Simulation summary

formula  space group  functional  remark  HfSiO4–ZrSiO4 mixing energy (P2 endmembers as reference) [meV/atom]
Zr2HfSi3O12  P2  revPBE  doubtful: it includes the strain energy of another functional's geometry  -0.938